We ran r2SCAN+rVV10 on the etch step (*O)2SiF2 + CF3(g) → (*O)SiF2• + *OCF3 (CF3• breaking the Si-O back bond, from the O side) on amorphous SiO2 with 4.1 × 10¹⁴ F atoms/cm² (site starting with two Si–F bonds (1.56, 1.58 Å) and two Si–O bonds (1.60, 1.61 Å) on one Si, rupture of the 1.61 Å bond, 1.45 nm² per cell) (remark: this method missed its lab check on barriers; a lower path may exist; one patch of a glass that a learned potential made; one site of one small amorphous model; semilocal DFT tends to lower or remove radicals' barriers; the surface is metastable, as it has a lower form) and found that its activation barrier (from the adsorbed state) is 2.45 eV, its transition-state energy (relative to the separated reactants) is 2.13 eV, its reverse barrier is 0.47 eV and its overall barrier (largest rise from any state to a later one) is 2.45 eV.